With LDA, we obtain for AlGaN2(100) (Pmn21) (t_film = 9.5 Å) a valence band maximum below the vacuum level of 6.16 eV. With PET-OMat-S (machine-learned potential), we obtain for NbVO4 (Imm2) a Hill shear modulus of 22.55 GPa and a Hill Young's modulus E_H of 63.05 GPa. Calculations on a neutral Sb-on-In antisite (site 1 of 4) in Al2In4As3Sb3 (P3m1) (36 atoms/cell) with HSEsol (remark: doubtful: the step to a band edge, which was taken from another method's bands, may not hold here) yield a theoretical energy gap between occupied and unoccupied states of 0.000 eV. Calculations on Al2AsP (Cm) with GFN1-xTB (tight binding) yield a bulk modulus B_0 of 68 GPa. With revPBE, we obtain for a (100) film of BaAl4 (about 9 Å thick) a theoretical electronic band gap of 0.00 eV. With GGA-PBEsol, we obtain for α-Al(001) (t_film = 6.0 Å) a mean nearest-neighbour distance of 2.838 Å, a z_max − z_min of the slab's atomic positions of 4.160 Å and a closest atom–atom distance of 2.838 Å. Calculations on P substituting for C (next to 3 Hf and 1 Si) in HfSiC2 (R3m) (under +2.25% of biaxial strain in the (0001) plane (on the ordered crystal's own axes), 7.14% P) with revPBE (remark: doubtful: the moment doesn't fit the electron count, so bands are partly filled on this k-mesh) yield a total spin magnetic moment of the cell of 0.889 μ_B and a maximum atom-resolved spin moment of 0.047 μ_B. With GGA-PBE, we obtain for InScN2(110) (P4/mmm) (t_film = 6.9 Å) a specific surface energy of 0.88 J/m2.